hexagonal Zr2CSb (P63/mmc) | LDA | density of electronic states g(E) within roughly 0.2 eV on either side of the Fermi level 0.491 states/eV per atom
MoZn2Al (P4/mmm), +3% shear strain between [100] and [001] | LDA | density of electronic states g(E) within roughly 0.2 eV on either side of the Fermi level 0.646 states/eV per atom | Fermi velocity averaged over the Fermi surface 3.378 10⁵ m/s | strain energy per atom 4.247 meV atom⁻¹ | stress in shear 3.285 GPa